Relaxed structures from a DFT study of Mg substituting for Al at the (211) twin boundary in θ-CuAl2

They can include metastable forms and reference structures, such as a clean host or a free molecule. Learned potentials proposed many of the starting structures, and made any amorphous part.

A periodic cell (Al95Cu48Mg), relaxed in r2SCAN with the first 24 atoms held:
144
Lattice="6.8402 -4.8015 0 1.689 9.603 0 0 0 28.1067" pbc="T T T"
Cu 1.464 2.077 0.713
Cu 2.308 6.878 0.713
Al 4.456 -0.753 1.02
Al 5.3 4.048 1.02
Al 5.98 -3.622 1.318
Al 6.825 1.18 1.318
Al 1.536 -0.371 1.495
Al 2.381 4.43 1.495
Al 3.8 1.877 1.702
Al 4.644 6.678 1.702
Cu 6.787 -1.255 1.821
Cu 7.631 3.546 1.821
Cu 1.587 2.341 26.371
Cu 2.431 7.142 26.371
Al 5.429 0.671 26.752
Al 6.273 5.473 26.752
Al 0.71 0.084 27.033
Al 1.554 4.885 27.033
Al 2.979 -1.721 27.088
Al 3.823 3.08 27.088
Al 6.177 -1.979 27.387
Al 7.022 2.823 27.387
Cu 3.087 0.707 27.653
Cu 3.932 5.509 27.653
Cu 5.329 0.297 3.057
Cu 6.174 5.098 3.056
Al 1.462 2.059 3.265
Al 2.306 6.861 3.265
Al 5.318 -2.187 3.71
Al 3.01 -0.566 3.673
Al 6.161 2.614 3.707
Al 3.855 4.236 3.673
Al 7.642 -0.084 4.002
Al 8.487 4.716 4.004
Cu 3.813 1.765 4.238
Cu 4.658 6.565 4.238
Cu 2.308 3.228 5.4
Cu 3.154 8.025 5.403
Al 5.312 0.237 5.614
Al 6.159 5.036 5.613
Al 6.815 -2.417 5.925
Al 7.656 2.385 5.923
Al 2.326 0.761 6.058
Al 3.175 5.561 6.065
Al 3.825 -1.889 6.344
Al 4.666 2.92 6.346
Cu 7.662 -0.086 6.555
Cu 8.507 4.708 6.555
Cu 5.328 -3.422 7.729
Cu 6.169 1.388 7.727
Al 2.325 3.183 7.955
Al 3.164 7.963 7.956
Al 6.154 -1.089 8.342
Al 3.83 0.53 8.283
Al 4.673 5.329 8.295
Al 6.996 3.71 8.352
Al 0.847 1.043 8.665
Al 1.676 5.837 8.693
Cu 3.824 -1.947 8.887
Cu 4.66 2.864 8.897
Cu 2.336 -0.496 10.079
Cu 3.183 4.315 10.108
Al 5.333 -3.471 10.268
Al 6.16 1.342 10.258
Al 0.845 3.462 10.531
Al 1.685 8.248 10.548
Al 3.222 1.837 10.742
Al 4.066 6.632 10.745
Al 4.661 -0.759 11.004
Al 5.503 4.031 11.05
Cu 0.855 0.997 11.191
Cu 1.673 5.766 11.248
Cu 6.15 -2.249 12.273
Cu 6.967 2.484 12.311
Al 2.327 -0.632 12.638
Al 3.14 4.198 12.694
Al 7.029 -0.02 13.012
Al 4.727 1.752 13.061
Mg 7.999 4.791 13.122
Al 5.6 6.55 13.062
Al 1.575 2.05 13.278
Al 2.396 6.839 13.325
Cu 4.625 -0.681 13.597
Cu 5.453 4.105 13.623
Cu 6.166 -2.178 14.727
Cu 7.021 2.643 14.762
Al 3.207 0.741 15.078
Al 4.048 5.55 15.086
Al 1.64 3.548 15.421
Al 2.471 8.322 15.502
Al 6.098 0.304 15.559
Al 6.905 5.101 15.615
Al 3.857 -1.885 15.762
Cu 0.843 1.166 15.833
Al 4.703 2.905 15.768
Cu 1.688 5.97 15.884
Cu 2.337 -0.327 17.121
Cu 3.17 4.462 17.12
Al 6.193 -2.116 17.301
Al 7.038 2.688 17.325
Al 4.654 0.542 17.745
Al 2.335 2.139 17.762
Al 5.477 5.349 17.776
Al 3.191 6.939 17.793
Al 0.019 0.038 18.08
Al 0.856 4.823 18.08
Cu 3.86 -1.784 18.312
Cu 4.694 3.01 18.311
Cu 5.378 -3.24 19.471
Cu 6.219 1.558 19.466
Al 2.371 -0.243 19.677
Al 3.211 4.557 19.678
Al 0.876 2.412 19.999
Al 1.719 7.212 20.004
Al 5.36 -0.775 20.123
Al 6.205 4.026 20.125
Al 3.866 1.871 20.425
Al 4.713 6.674 20.425
Cu 0.029 0.086 20.629
Cu 0.872 4.886 20.63
Cu 2.38 3.421 21.797
Cu 3.225 8.225 21.797
Al 5.39 -3.155 22.024
Al 6.232 1.645 22.021
Al 3.885 -0.512 22.364
Al 1.554 1.097 22.412
Al 4.73 4.289 22.364
Al 2.399 5.897 22.412
Al 6.877 -1.022 22.764
Al 7.722 3.778 22.765
Cu 3.895 1.958 22.968
Cu 4.739 6.759 22.968
Cu 5.39 0.524 24.173
Cu 6.235 5.324 24.172
Al 2.405 3.495 24.324
Al 3.248 8.297 24.324
Al 6.888 -3.4 24.611
Al 7.732 1.402 24.61
Al 4.518 -1.804 24.816
Al 5.362 2.998 24.816
Al 3.063 0.794 25.095
Al 3.908 5.595 25.094
Cu 6.901 -0.916 25.312
Cu 7.745 3.885 25.314

A periodic cell (Al95Cu48Mg), relaxed in r2SCAN with the first 24 atoms held:
144
Lattice="6.8402 -4.8015 0 1.689 9.603 0 0 0 28.1067" pbc="T T T"
Cu 1.464 2.077 0.713
Cu 2.308 6.878 0.713
Al 4.456 -0.753 1.02
Al 5.3 4.048 1.02
Al 5.98 -3.622 1.318
Al 6.825 1.18 1.318
Al 1.536 -0.371 1.495
Al 2.381 4.43 1.495
Al 3.8 1.877 1.702
Al 4.644 6.678 1.702
Cu 6.787 -1.255 1.821
Cu 7.631 3.546 1.821
Cu 1.587 2.341 26.371
Cu 2.431 7.142 26.371
Al 5.429 0.671 26.752
Al 6.273 5.473 26.752
Al 0.71 0.084 27.033
Al 1.554 4.885 27.033
Al 2.979 -1.721 27.088
Al 3.823 3.08 27.088
Al 6.177 -1.979 27.387
Al 7.022 2.823 27.387
Cu 3.087 0.707 27.653
Cu 3.932 5.509 27.653
Cu 5.327 0.289 3.058
Cu 6.17 5.091 3.055
Al 1.456 2.047 3.263
Al 2.298 6.849 3.263
Al 5.312 -2.197 3.71
Al 3.003 -0.582 3.672
Al 6.156 2.607 3.708
Al 3.848 4.219 3.676
Al 7.638 -0.1 4.008
Al 8.48 4.706 4.006
Cu 3.805 1.747 4.239
Cu 4.648 6.55 4.236
Cu 2.297 3.199 5.408
Cu 3.136 8.005 5.396
Al 5.298 0.205 5.609
Al 6.147 5.016 5.605
Al 6.8 -2.452 5.932
Al 7.644 2.352 5.928
Al 2.307 0.734 6.056
Al 3.153 5.538 6.055
Al 3.805 -1.914 6.345
Al 4.656 2.898 6.344
Cu 7.645 -0.128 6.56
Cu 8.489 4.678 6.562
Cu 5.301 -3.46 7.728
Cu 6.14 1.346 7.717
Al 3.129 7.919 7.946
Al 2.298 3.125 7.973
Al 6.117 -1.135 8.326
Al 3.795 0.477 8.279
Al 6.971 3.671 8.341
Al 4.637 5.288 8.283
Al 0.805 0.987 8.71
Al 1.645 5.797 8.689
Cu 3.781 -1.993 8.882
Cu 4.644 2.834 8.879
Cu 2.267 -0.583 10.092
Cu 3.136 4.287 10.097
Al 6.139 1.281 10.245
Al 5.266 -3.522 10.264
Al 0.769 3.401 10.546
Al 1.629 8.177 10.543
Al 4.002 6.582 10.748
Mg 3.226 1.759 10.859
Al 4.63 -0.853 10.993
Al 5.447 3.983 11.03
Cu 0.75 0.884 11.257
Cu 1.616 5.698 11.262
Cu 6.09 -2.342 12.317
Cu 6.947 2.463 12.307
Al 2.246 -0.675 12.675
Al 3.103 4.135 12.716
Al 7.007 -0.1 13.02
Al 7.814 4.718 12.982
Al 5.539 6.55 13.037
Al 4.836 1.769 13.29
Al 1.487 1.977 13.341
Al 2.354 6.779 13.333
Cu 4.587 -0.683 13.581
Cu 5.457 4.147 13.618
Cu 6.216 -2.06 14.768
Cu 7.049 2.719 14.762
Al 3.212 0.752 15.091
Al 4.069 5.581 15.088
Al 1.699 3.64 15.378
Al 2.544 8.432 15.374
Al 6.154 0.371 15.576
Al 6.995 5.189 15.553
Al 3.89 -1.86 15.764
Al 4.726 2.954 15.797
Cu 0.897 1.265 15.874
Cu 1.74 6.075 15.888
Cu 2.359 -0.282 17.125
Cu 3.2 4.526 17.123
Al 6.233 -2.037 17.326
Al 7.077 2.765 17.327
Al 4.685 0.584 17.748
Al 5.532 5.392 17.741
Al 2.365 2.207 17.769
Al 3.217 7.007 17.774
Al 0.049 0.102 18.071
Al 0.893 4.904 18.078
Cu 3.883 -1.744 18.307
Cu 4.726 3.061 18.307
Cu 5.401 -3.197 19.47
Cu 6.242 1.607 19.473
Al 2.389 -0.205 19.676
Al 3.233 4.6 19.676
Al 0.897 2.453 20.001
Al 1.742 7.254 20.001
Al 5.388 -0.732 20.121
Al 6.228 4.074 20.122
Al 3.887 1.912 20.418
Al 4.733 6.711 20.417
Cu 0.051 0.124 20.628
Cu 0.896 4.93 20.631
Cu 2.4 3.456 21.795
Cu 3.245 8.257 21.796
Al 5.407 -3.127 22.024
Al 6.25 1.678 22.026
Al 3.902 -0.488 22.36
Al 1.57 1.128 22.411
Al 4.747 4.312 22.363
Al 2.415 5.931 22.413
Al 6.895 -0.994 22.761
Al 7.74 3.808 22.763
Cu 3.907 1.981 22.966
Cu 4.753 6.782 22.963
Cu 5.399 0.541 24.171
Cu 6.244 5.343 24.173
Al 2.411 3.507 24.327
Al 3.256 8.307 24.327
Al 6.893 -3.389 24.608
Al 7.739 1.412 24.608
Al 4.523 -1.787 24.818
Al 5.369 3.014 24.817
Al 3.069 0.806 25.09
Al 3.915 5.608 25.09
Cu 6.905 -0.908 25.312
Cu 7.75 3.894 25.313

A periodic cell (Al95Cu48Mg), relaxed in r2SCAN with the first 24 atoms held:
144
Lattice="6.8402 -4.8015 0 1.689 9.603 0 0 0 28.1067" pbc="T T T"
Cu 1.464 2.077 0.713
Cu 2.308 6.878 0.713
Al 4.456 -0.753 1.02
Al 5.3 4.048 1.02
Al 5.98 -3.622 1.318
Al 6.825 1.18 1.318
Al 1.536 -0.371 1.495
Al 2.381 4.43 1.495
Al 3.8 1.877 1.702
Al 4.644 6.678 1.702
Cu 6.787 -1.255 1.821
Cu 7.631 3.546 1.821
Cu 1.587 2.341 26.371
Cu 2.431 7.142 26.371
Al 5.429 0.671 26.752
Al 6.273 5.473 26.752
Al 0.71 0.084 27.033
Al 1.554 4.885 27.033
Al 2.979 -1.721 27.088
Al 3.823 3.08 27.088
Al 6.177 -1.979 27.387
Al 7.022 2.823 27.387
Cu 3.087 0.707 27.653
Cu 3.932 5.509 27.653
Cu 5.32 0.287 3.056
Cu 6.165 5.089 3.055
Al 1.448 2.041 3.261
Al 2.292 6.843 3.261
Al 5.304 -2.199 3.705
Al 2.996 -0.589 3.676
Al 6.147 2.603 3.705
Al 3.841 4.213 3.676
Al 7.628 -0.102 4.007
Al 8.471 4.701 4.008
Cu 3.795 1.741 4.238
Cu 4.639 6.543 4.237
Cu 2.279 3.193 5.398
Cu 3.124 7.995 5.399
Al 5.283 0.199 5.605
Al 6.127 5.002 5.606
Al 6.782 -2.461 5.929
Al 7.627 2.342 5.929
Al 2.292 0.727 6.056
Al 3.138 5.529 6.053
Al 3.789 -1.921 6.347
Al 4.636 2.883 6.345
Cu 7.625 -0.136 6.558
Cu 8.468 4.667 6.558
Cu 5.277 -3.47 7.726
Cu 6.121 1.331 7.722
Al 2.27 3.11 7.949
Al 3.113 7.911 7.949
Al 6.104 -1.143 8.345
Al 3.773 0.469 8.287
Al 6.95 3.656 8.345
Al 4.618 5.272 8.284
Al 0.784 0.977 8.688
Al 1.626 5.783 8.688
Cu 3.766 -2.002 8.892
Cu 4.612 2.8 8.887
Cu 2.271 -0.571 10.094
Cu 3.118 4.243 10.083
Al 5.249 -3.535 10.258
Al 6.108 1.279 10.259
Al 0.778 3.365 10.538
Al 1.618 8.163 10.542
Al 3.138 1.762 10.729
Al 3.991 6.565 10.752
Al 4.602 -0.829 11.019
Al 5.451 3.957 11.021
Cu 0.758 0.875 11.23
Cu 1.613 5.694 11.24
Cu 6.07 -2.375 12.299
Cu 6.936 2.428 12.329
Al 3.099 4.087 12.617
Al 2.233 -0.715 12.675
Al 6.953 -0.121 12.947
Al 4.681 1.702 12.99
Al 7.81 4.691 12.965
Al 5.533 6.505 13.036
Al 1.481 1.928 13.292
Al 2.333 6.714 13.36
Cu 4.574 -0.713 13.588
Cu 5.429 4.068 13.596
Cu 6.227 -2.071 14.745
Cu 7.094 2.745 14.78
Al 3.231 0.776 15.069
Al 4.107 5.562 15.104
Mg 1.831 3.656 15.299
Al 2.6 8.441 15.344
Al 6.169 0.398 15.53
Al 7.016 5.185 15.539
Al 3.908 -1.86 15.762
Al 4.774 2.932 15.797
Cu 0.901 1.246 15.878
Cu 1.796 6.133 15.937
Cu 2.397 -0.266 17.121
Cu 3.273 4.569 17.181
Al 6.271 -2.025 17.299
Al 7.111 2.788 17.346
Al 4.731 0.6 17.741
Al 5.584 5.406 17.748
Al 2.422 2.211 17.779
Al 3.269 7.037 17.794
Al 0.088 0.117 18.075
Al 0.942 4.914 18.064
Cu 3.929 -1.722 18.3
Cu 4.769 3.073 18.328
Cu 5.436 -3.177 19.466
Cu 6.283 1.612 19.474
Al 2.419 -0.196 19.673
Al 3.281 4.617 19.703
Al 0.93 2.462 19.997
Al 1.772 7.268 20.009
Al 5.418 -0.716 20.119
Al 6.27 4.084 20.128
Al 3.919 1.916 20.419
Al 4.77 6.741 20.42
Cu 0.081 0.142 20.633
Cu 0.929 4.934 20.627
Cu 2.423 3.463 21.8
Cu 3.266 8.271 21.803
Al 5.427 -3.115 22.027
Al 6.274 1.679 22.027
Al 3.924 -0.482 22.357
Al 1.587 1.14 22.419
Al 4.766 4.321 22.36
Al 2.434 5.94 22.417
Al 6.915 -0.985 22.762
Al 7.756 3.817 22.759
Cu 3.926 1.987 22.965
Cu 4.77 6.792 22.967
Cu 5.41 0.545 24.172
Cu 6.253 5.347 24.172
Al 2.422 3.51 24.332
Al 3.267 8.311 24.333
Al 6.9 -3.385 24.609
Al 7.747 1.414 24.606
Al 4.532 -1.782 24.821
Al 5.376 3.019 24.822
Al 3.078 0.812 25.089
Al 3.923 5.614 25.09
Cu 6.91 -0.906 25.314
Cu 7.755 3.896 25.312

A periodic cell (Al95Cu48Mg), relaxed in r2SCAN with the first 24 atoms held:
144
Lattice="6.8402 -4.8015 0 1.689 9.603 0 0 0 28.1067" pbc="T T T"
Cu 1.464 2.077 0.713
Cu 2.308 6.878 0.713
Al 4.456 -0.753 1.02
Al 5.3 4.048 1.02
Al 5.98 -3.622 1.318
Al 6.825 1.18 1.318
Al 1.536 -0.371 1.495
Al 2.381 4.43 1.495
Al 3.8 1.877 1.702
Al 4.644 6.678 1.702
Cu 6.787 -1.255 1.821
Cu 7.631 3.546 1.821
Cu 1.587 2.341 26.371
Cu 2.431 7.142 26.371
Al 5.429 0.671 26.752
Al 6.273 5.473 26.752
Al 0.71 0.084 27.033
Al 1.554 4.885 27.033
Al 2.979 -1.721 27.088
Al 3.823 3.08 27.088
Al 6.177 -1.979 27.387
Al 7.022 2.823 27.387
Cu 3.087 0.707 27.653
Cu 3.932 5.509 27.653
Cu 5.324 0.293 3.055
Cu 6.169 5.095 3.057
Al 1.454 2.052 3.263
Al 2.3 6.855 3.265
Al 5.312 -2.193 3.709
Al 3.004 -0.575 3.675
Al 6.155 2.61 3.707
Al 3.848 4.227 3.674
Al 7.635 -0.092 4.003
Al 8.479 4.711 4.007
Cu 3.803 1.754 4.237
Cu 4.65 6.558 4.238
Cu 2.295 3.211 5.402
Cu 3.14 8.016 5.402
Al 5.297 0.217 5.607
Al 6.144 5.026 5.613
Al 6.797 -2.436 5.932
Al 7.645 2.366 5.928
Al 3.154 5.548 6.05
Al 2.314 0.745 6.063
Al 4.653 2.9 6.341
Al 3.805 -1.9 6.353
Cu 7.641 -0.111 6.554
Cu 8.489 4.693 6.561
Cu 5.303 -3.438 7.732
Cu 6.145 1.359 7.718
Al 2.293 3.142 7.95
Al 3.143 7.952 7.96
Al 3.8 0.5 8.296
Al 6.976 3.687 8.346
Al 4.645 5.308 8.274
Al 6.133 -1.114 8.359
Al 0.812 1.013 8.697
Al 1.654 5.819 8.679
Cu 3.792 -1.969 8.905
Cu 4.643 2.832 8.885
Cu 2.305 -0.526 10.114
Cu 3.149 4.285 10.06
Al 5.299 -3.483 10.265
Al 6.145 1.318 10.254
Al 1.653 8.221 10.542
Al 0.825 3.418 10.553
Al 4.015 6.587 10.748
Al 3.197 1.805 10.75
Al 4.64 -0.786 11.025
Al 5.495 4.005 11.011
Cu 1.634 5.743 11.226
Cu 0.808 0.937 11.253
Cu 6.106 -2.32 12.314
Cu 6.976 2.485 12.309
Al 2.292 -0.653 12.691
Mg 3.116 4.116 12.735
Al 7.026 -0.065 13.009
Al 4.761 1.721 13.037
Al 7.872 4.734 12.998
Al 5.558 6.512 13.032
Al 2.389 6.825 13.317
Al 1.445 1.905 13.405
Cu 4.625 -0.702 13.6
Cu 5.544 4.106 13.633
Cu 6.198 -2.115 14.783
Cu 7.09 2.675 14.775
Al 3.24 0.755 15.085
Al 4.126 5.574 15.114
Al 1.683 3.572 15.415
Al 2.567 8.395 15.4
Al 6.15 0.348 15.566
Al 7.006 5.138 15.575
Al 4.737 2.925 15.744
Al 3.895 -1.869 15.776
Cu 0.882 1.216 15.906
Cu 1.767 6.015 15.86
Cu 2.372 -0.305 17.132
Cu 3.21 4.489 17.122
Al 6.231 -2.069 17.332
Al 7.081 2.715 17.319
Al 4.693 0.562 17.744
Al 2.383 2.17 17.773
Al 5.531 5.365 17.75
Al 3.228 6.972 17.77
Al 0.049 0.061 18.075
Al 0.902 4.87 18.075
Cu 3.889 -1.768 18.315
Cu 4.737 3.032 18.301
Cu 5.402 -3.222 19.476
Cu 6.249 1.58 19.47
Al 2.399 -0.224 19.682
Al 3.241 4.573 19.673
Al 0.9 2.431 19.999
Al 1.746 7.229 19.995
Al 5.388 -0.754 20.125
Al 6.231 4.044 20.125
Al 3.895 1.894 20.419
Al 4.733 6.69 20.422
Cu 0.054 0.104 20.626
Cu 0.898 4.906 20.631
Cu 2.401 3.438 21.794
Cu 3.243 8.239 21.794
Al 5.408 -3.141 22.026
Al 6.252 1.66 22.025
Al 3.901 -0.501 22.362
Al 1.569 1.112 22.415
Al 4.747 4.3 22.363
Al 2.414 5.912 22.413
Al 6.895 -1.008 22.763
Al 7.738 3.794 22.763
Cu 3.908 1.969 22.967
Cu 4.753 6.771 22.966
Cu 5.399 0.531 24.172
Cu 6.243 5.333 24.172
Al 2.413 3.5 24.325
Al 3.256 8.303 24.325
Al 6.894 -3.395 24.608
Al 7.739 1.407 24.608
Al 4.523 -1.796 24.818
Al 5.368 3.006 24.818
Al 3.069 0.801 25.091
Al 3.913 5.602 25.091
Cu 6.906 -0.913 25.312
Cu 7.75 3.889 25.313

A periodic cell (Al95Cu48Mg), relaxed in r2SCAN with the first 24 atoms held:
144
Lattice="6.8402 -4.8015 0 1.689 9.603 0 0 0 28.1067" pbc="T T T"
Cu 1.464 2.077 0.713
Cu 2.308 6.878 0.713
Al 4.456 -0.753 1.02
Al 5.3 4.048 1.02
Al 5.98 -3.622 1.318
Al 6.825 1.18 1.318
Al 1.536 -0.371 1.495
Al 2.381 4.43 1.495
Al 3.8 1.877 1.702
Al 4.644 6.678 1.702
Cu 6.787 -1.255 1.821
Cu 7.631 3.546 1.821
Cu 1.587 2.341 26.371
Cu 2.431 7.142 26.371
Al 5.429 0.671 26.752
Al 6.273 5.473 26.752
Al 0.71 0.084 27.033
Al 1.554 4.885 27.033
Al 2.979 -1.721 27.088
Al 3.823 3.08 27.088
Al 6.177 -1.979 27.387
Al 7.022 2.823 27.387
Cu 3.087 0.707 27.653
Cu 3.932 5.509 27.653
Cu 5.324 0.285 3.056
Cu 6.168 5.087 3.057
Al 1.451 2.041 3.262
Al 2.295 6.842 3.262
Al 5.308 -2.201 3.708
Al 3 -0.591 3.674
Al 6.152 2.6 3.707
Al 3.844 4.211 3.674
Al 7.634 -0.103 4.008
Al 8.477 4.697 4.008
Cu 3.801 1.738 4.238
Cu 4.645 6.541 4.237
Cu 2.288 3.19 5.4
Cu 3.133 7.991 5.4
Al 5.292 0.196 5.607
Al 6.136 4.998 5.608
Al 6.791 -2.466 5.929
Al 7.635 2.336 5.928
Al 2.301 0.723 6.054
Al 3.146 5.525 6.054
Al 3.8 -1.925 6.348
Al 4.646 2.877 6.347
Cu 7.635 -0.14 6.56
Cu 8.477 4.659 6.558
Cu 5.29 -3.476 7.727
Cu 6.136 1.324 7.729
Al 2.284 3.103 7.951
Al 3.125 7.904 7.95
Al 6.123 -1.153 8.348
Al 3.786 0.463 8.28
Al 4.631 5.264 8.28
Al 6.966 3.651 8.35
Al 0.798 0.972 8.688
Al 1.643 5.773 8.693
Cu 3.782 -2.007 8.894
Cu 4.629 2.795 8.89
Cu 2.286 -0.572 10.089
Cu 3.138 4.236 10.09
Al 5.276 -3.544 10.256
Al 6.126 1.272 10.265
Al 0.801 3.352 10.535
Al 1.632 8.153 10.551
Al 3.145 1.762 10.718
Al 3.997 6.56 10.734
Al 4.619 -0.845 11.015
Al 5.467 3.951 11.026
Cu 0.785 0.865 11.243
Cu 1.633 5.681 11.244
Cu 6.102 -2.398 12.304
Cu 6.944 2.404 12.35
Al 2.26 -0.717 12.67
Al 3.114 4.1 12.668
Al 6.98 -0.154 12.92
Al 4.686 1.669 12.944
Al 7.818 4.687 12.958
Al 5.547 6.485 12.983
Al 1.522 1.95 13.317
Al 2.34 6.732 13.352
Cu 4.596 -0.751 13.563
Cu 5.44 4.059 13.582
Cu 6.276 -2.064 14.743
Cu 7.168 2.866 14.782
Al 3.252 0.761 15.05
Al 4.124 5.573 15.066
Al 1.78 3.667 15.32
Al 2.651 8.471 15.325
Mg 6.148 0.463 15.52
Al 7.064 5.238 15.55
Al 3.938 -1.86 15.751
Al 4.753 2.974 15.762
Cu 0.963 1.309 15.892
Cu 1.822 6.121 15.88
Cu 2.394 -0.252 17.122
Cu 3.248 4.551 17.115
Al 6.273 -2.01 17.326
Al 7.117 2.796 17.319
Al 5.571 5.414 17.728
Al 2.386 2.257 17.775
Al 3.26 7.036 17.764
Al 4.632 0.632 17.863
Al 0.083 0.13 18.068
Al 0.933 4.936 18.066
Cu 3.909 -1.725 18.302
Cu 4.755 3.096 18.31
Cu 5.422 -3.172 19.465
Cu 6.269 1.638 19.478
Al 2.412 -0.188 19.679
Al 3.251 4.622 19.676
Al 0.913 2.48 19.995
Al 1.766 7.272 19.99
Al 6.251 4.101 20.119
Al 5.404 -0.72 20.151
Al 3.903 1.939 20.418
Al 4.752 6.733 20.415
Cu 0.072 0.145 20.622
Cu 0.911 4.95 20.626
Cu 2.411 3.473 21.796
Cu 3.258 8.273 21.794
Al 5.416 -3.114 22.026
Al 6.265 1.693 22.031
Al 3.91 -0.481 22.371
Al 1.578 1.146 22.412
Al 4.757 4.325 22.36
Al 2.422 5.947 22.411
Al 6.905 -0.979 22.762
Al 7.751 3.825 22.76
Cu 3.917 1.992 22.963
Cu 4.758 6.792 22.968
Cu 5.404 0.55 24.175
Cu 6.25 5.351 24.171
Al 2.416 3.511 24.33
Al 3.261 8.316 24.33
Al 6.899 -3.385 24.607
Al 7.741 1.417 24.607
Al 4.528 -1.78 24.819
Al 5.374 3.021 24.818
Al 3.074 0.813 25.09
Al 3.919 5.616 25.088
Cu 6.907 -0.905 25.314
Cu 7.753 3.898 25.312

A periodic cell (Al95Cu48Mg), relaxed in r2SCAN with the first 24 atoms held:
144
Lattice="6.8402 -4.8015 0 1.689 9.603 0 0 0 28.1067" pbc="T T T"
Cu 1.464 2.077 0.713
Cu 2.308 6.878 0.713
Al 4.456 -0.753 1.02
Al 5.3 4.048 1.02
Al 5.98 -3.622 1.318
Al 6.825 1.18 1.318
Al 1.536 -0.371 1.495
Al 2.381 4.43 1.495
Al 3.8 1.877 1.702
Al 4.644 6.678 1.702
Cu 6.787 -1.255 1.821
Cu 7.631 3.546 1.821
Cu 1.587 2.341 26.371
Cu 2.431 7.142 26.371
Al 5.429 0.671 26.752
Al 6.273 5.473 26.752
Al 0.71 0.084 27.033
Al 1.554 4.885 27.033
Al 2.979 -1.721 27.088
Al 3.823 3.08 27.088
Al 6.177 -1.979 27.387
Al 7.022 2.823 27.387
Cu 3.087 0.707 27.653
Cu 3.932 5.509 27.653
Cu 5.323 0.292 3.055
Cu 6.168 5.093 3.056
Al 1.452 2.052 3.264
Al 2.297 6.854 3.264
Al 5.308 -2.192 3.707
Al 3.003 -0.577 3.674
Al 6.153 2.609 3.707
Al 3.847 4.227 3.675
Al 7.632 -0.091 4.006
Al 8.476 4.71 4.007
Cu 3.802 1.755 4.236
Cu 4.647 6.556 4.238
Cu 2.29 3.213 5.402
Cu 3.133 8.013 5.399
Al 5.295 0.219 5.609
Al 6.142 5.025 5.611
Al 6.792 -2.435 5.93
Al 7.636 2.367 5.928
Al 2.303 0.744 6.047
Al 3.149 5.55 6.057
Al 3.803 -1.902 6.348
Al 4.648 2.905 6.341
Cu 7.638 -0.11 6.561
Cu 8.484 4.691 6.561
Cu 5.3 -3.441 7.736
Cu 6.137 1.362 7.731
Al 2.284 3.147 7.954
Al 3.137 7.945 7.955
Al 3.793 0.491 8.256
Al 6.97 3.686 8.35
Al 4.642 5.311 8.289
Al 6.122 -1.109 8.352
Al 0.805 1.009 8.694
Al 1.645 5.819 8.69
Cu 3.793 -1.966 8.903
Cu 4.633 2.847 8.879
Cu 2.299 -0.534 10.1
Cu 3.143 4.294 10.092
Al 5.286 -3.491 10.272
Al 6.135 1.329 10.266
Al 0.785 3.429 10.538
Al 1.658 8.212 10.537
Al 3.076 1.821 10.589
Al 4.03 6.605 10.752
Al 4.639 -0.788 11.037
Al 5.475 4.007 11.036
Cu 0.791 0.918 11.252
Cu 1.646 5.734 11.252
Cu 6.135 -2.329 12.316
Cu 6.996 2.502 12.307
Al 2.31 -0.629 12.695
Al 3.128 4.208 12.684
Al 7.04 -0.084 13.009
Mg 4.655 1.731 12.984
Al 7.875 4.741 13.014
Al 5.577 6.53 13.029
Al 1.556 2.013 13.325
Al 2.393 6.821 13.322
Cu 4.629 -0.755 13.626
Cu 5.487 4.14 13.612
Cu 6.245 -2.115 14.776
Cu 7.069 2.702 14.757
Al 3.24 0.73 15.117
Al 4.081 5.557 15.081
Al 1.686 3.599 15.438
Al 2.554 8.4 15.409
Al 6.128 0.367 15.53
Al 6.998 5.152 15.567
Al 3.903 -1.9 15.781
Al 4.736 2.926 15.768
Cu 0.906 1.226 15.895
Cu 1.745 6.038 15.877
Cu 2.371 -0.308 17.139
Cu 3.214 4.506 17.127
Al 6.247 -2.062 17.334
Al 7.078 2.732 17.317
Al 4.707 0.562 17.744
Al 5.537 5.371 17.748
Al 2.392 2.175 17.782
Al 3.227 6.979 17.777
Al 0.056 0.069 18.082
Al 0.903 4.881 18.078
Cu 3.898 -1.764 18.315
Cu 4.738 3.04 18.305
Cu 5.411 -3.218 19.477
Cu 6.255 1.587 19.472
Al 2.401 -0.224 19.683
Al 3.245 4.579 19.679
Al 0.909 2.436 20.002
Al 1.753 7.238 20.001
Al 5.398 -0.75 20.128
Al 6.236 4.052 20.124
Al 3.898 1.898 20.42
Al 4.74 6.693 20.423
Cu 0.059 0.108 20.634
Cu 0.906 4.913 20.634
Cu 2.406 3.442 21.8
Cu 3.251 8.243 21.799
Al 5.412 -3.139 22.028
Al 6.257 1.665 22.026
Al 3.908 -0.499 22.362
Al 1.576 1.116 22.416
Al 4.753 4.302 22.361
Al 2.421 5.917 22.417
Al 6.899 -1.005 22.763
Al 7.744 3.796 22.765
Cu 3.914 1.971 22.967
Cu 4.759 6.773 22.968
Cu 5.402 0.533 24.173
Cu 6.246 5.334 24.173
Al 2.417 3.5 24.328
Al 3.261 8.302 24.328
Al 6.896 -3.394 24.608
Al 7.741 1.409 24.61
Al 4.527 -1.795 24.82
Al 5.372 3.008 24.82
Al 3.072 0.801 25.091
Al 3.915 5.604 25.091
Cu 6.908 -0.912 25.312
Cu 7.752 3.891 25.314
